DFT results

- cubic HfAuGa intermetallic (F-43m), under biaxial strain of +3% in the (001) plane, other dimensions fixed: PBEsol calculated smallest direct gap 0.731 eV
- trigonal KCu3SSe (P3m1): HSE06 calculated smallest direct gap 2.713 eV, hole mass (harmonic mean over directions) 0.699 m_e, shear modulus (Hill average) 8.41 GPa, Young's modulus (Hill average) 21.22 GPa, elastic constant C11 31.30 GPa, elastic constant C12 11.64 GPa